Calculated properties

Calculations on VCrIr3Mn3 in #187 (+2% uniaxial strain along [11-20]) with hybrid DFT (HSE06) (remark: doubtful: the cells may differ in a second way, such as a distortion that only some of them made, so their differences needn't come from the stated change) yield a cell volume per atom of 12.3 A^3/atom.